DFT results

gaseous AlMe(dmae), name: (2-dimethylaminoethoxo)(methyl)aluminium / binary-encounter-Bethe (BEB) theory on Hartree-Fock orbitals with an ωB97M-V threshold (remark: not checked against measurements) / peak total electron-impact ionization cross section: 19.7 Å² / electron energy at the peak of the ionization cross section: 74 eV
TaP (I41md), free-standing 2.28 nm thick (001) film, 16 atomic layers, unlike faces with the top one Ta-terminated / DFT (r2SCAN) (remark: magnetic here, unlike the bulk, perhaps spuriously; functionals differ widely on its moments) / largest atomic magnetic moment: 0.64 μB / lowest atomic magnetic moment (negative if opposed to the largest): -0.03 μB / net sum of the atomic magnetic moments (per 16-atom cell): 0.65 μB
W in place of one Si atom 4.2 Å below the Si-terminated MnP-type RhSi(011) surface, axes b < a < c / rev-vdW-DF2 (remark: this method missed its lab check on pure metals; a whole plane shifted sideways, so it may depend on the slab's size) / substitution energy (W taken from solid W, Si returned to solid Si): 3.33 eV
HfO2, tetragonal, S.G. P42/nmc, 12.5% of cation sites occupied by Sn, fully relaxed Hf28Sn4O64 supercell, one special quasi-random structure / DFT-PBEsol (remark: the same calculation in r2SCAN+rVV10 missed its lab check; the tetragonal cell is distorted, and is tetragonal only on average) / energy relative to the polar Pca21 phase: 55.9 meV per formula unit
zinc blende AlN with Zn on 12.5% of the cation sites and Ti on 12.5% of the cation sites, stress-free, one quasi-random Al36Zn6Ti6N48 cell / DFT-PBEsol (remark: not checked against measurements) / energy relative to the wurtzite phase: 9.3 meV per formula unit
low-density amorphous InGaZnO4 (5.24 g/cm³), In atom (bonded to 5 O; 3.73 Å from the defect) at interstitial H (charge -1; as H on metal; nearest metals Zn at 1.7 Å, Zn at 1.8 Å, Zn at 3.5 Å, Ga at 3.6 Å and In at 3.7 Å) / HSE06 on r²SCAN geometries (remark: such values missed their lab check, which had only other elements; a learned potential made the glass; usually not the lowest form at this charge; includes a lasting rearrangement of the glass) / quadrupole coupling C_Q of ¹¹⁵In: 233 MHz
clean strained Si(001)-(2×1), ε_∥ = +1.5%, reaction Sn (second layer) + Si (top layer) → Sn (top layer) + Si (second layer) (direct exchange between the top two layers; the two bonded atoms swap places directly, with no adatom or vacancy to help), 2.44 nm² simulation cell / r²SCAN+rVV10 (remark: a bare dimer is flat rather than buckled in some state; on this stretched face a flat dimer may be lower) / zero-point correction to the activation barrier: -0.03 eV / zero-point correction to the reaction energy: 0.00 eV
reaction Si2* → 2 Si* on Si-terminated tetragonal WSi2(112) / r²SCAN+rVV10//rev-vdW-DF2 (remark: the same calculation in rev-vdW-DF2 missed its lab check; the surface itself rearranges; the saddle has no imaginary mode on a rigid slab) / activation barrier from the adsorbed reactant: 0.36 eV